compound	space group	case	functional	formation enthalpy [eV/atom]
MgAl₂₈O₄₂ (magnesium aluminum oxide)	P1	non-spin-polarized	DFT-r2SCAN	-3.13